Computed values

| formula | symmetry | system | theory | remark | calculated gap at face [eV] |
|---|---|---|---|---|---|
| Cs2U2O7 | C2/m | (20-1) surface, ending in O over O and U | r2SCAN | - | 1.93 |
| Ba2SiTe2Se2(001) | P21/m, no. 11 | top layer Ba, then Te | r2SCAN+rVV10 | - | 1.88 |
| ottemannite Sn2S3(101) | Pnma, no. 62 | top layer Sn, then half a plane of S and 2 S | r2SCAN+rVV10 | - | 0.70 |
| Rb2Ag(SCN)3 | P21/c | (010) surface, ending in Rb over N | r2SCAN | - | 3.54 |
| Ba3IrO6(001) | C2/m, no. 12 | top layer half a plane of Ba, then O | r2SCAN | - | 0.81 |
| FePS(001) | P21/c, no. 14 | top layer P, then S | r2SCAN | - | 0.00 |
| PbFCl-type NdOCl(103) | - | top layer Cl, then NdO | r2SCAN | 4f levels left out | 4.61 |
| C8H11NO7(10-1) | P-1, no. 2 | top layer H, then H2O | r2SCAN+rVV10 | - | 1.95 |